N dangling bond (backed by three Ga) with O in place of the N near the interface of Al2O3 on GaN(0001), 1.3 Å deep in GaN, interface 2, N-face (000-1) GaN/Al2O3 / HISS (remark: one site in one model; shallow levels aren't counted) / stable charge from the valence band maximum to the conduction band minimum of GaN 0.00 e